First-principles data

| Compound | Symmetry | Functional | Lowest optical-branch frequency at the BZ center (negative for an imaginary mode) [cm^-1] |
|---|---|---|---|
| Ni2AlBi | Pmn21 | PET-OMat-S (machine-learned potential) | 80.07 |
| HgZnSe2 | P63mc | PET-OMAD-S (machine-learned potential) | 23.57 |
| Ga3Al2As2Sb3 | R3m | PET-MAD-S 1.6 (machine-learned potential) | 38.84 |
| CoNiCu | P3m1 | EAM (force field) | 108.1 |